Simulation summary

According to HSE06, near-interface Ga_As in the pseudomorphic In$_{0.5}$Ga$_{0.5}$As/InP(001) heterostructure (1.0 Å into the In0.5Ga0.5As from interface 1, at a site bonded to 1 Ga + 3 In) (remark: one site in one model; one charge is only metastable; not converged with the cell's size; this method missed its lab check) has an E$_{T}$,vert(+2→+1) − E$_{V}$(In$_{0.5}$Ga$_{0.5}$As) of -0.15 eV, an E$_{relax}$ after vertical transition (+2 → +1) of 0.15 eV and a mass-weighted displacement ΔQ between charge states +2 and +1 of 3.3 amu^½ Å.
At the HSE06 level, Ga_As near the interface of Al$_{2}$O$_{3}$-capped, cation-terminated In$_{0.5}$Ga$_{0.5}$As(001) (2.6 Å into the In0.5Ga0.5As from interface 1, the upper cation-terminated (001) face of In0.5Ga0.5As against Al2O3, at a site bonded to 2 Ga + 2 In) (remark: one site in one model; one charge is only metastable; includes a wider rearrangement of the stack; not converged with the cell's size; its depth differs with its charge; this method missed its lab check; includes rebonding) shows an E$_{T}$,vert(+1→0) − E$_{V}$(In$_{0.5}$Ga$_{0.5}$As) of 0.96 eV, an E$_{relax}$ after vertical transition (+1 → 0) of 1.03 eV and a mass-weighted displacement ΔQ between charge states +1 and 0 of 30.7 amu^½ Å.